{"formula": "La3Ni3Zn", "sg": "Cmcm, orthorhombic", "case": "(010)-oriented surface, terminated by 2 La, with Ni beneath", "xc": "r2SCAN", "γ_surf [J/m2]": 0.91}